{"compound": "ZrVCrN3", "space_group": "P3m1, no. 156", "method": "LDA", "total magnetic moment per atom [Bohr magnetons per atom]": 0.34}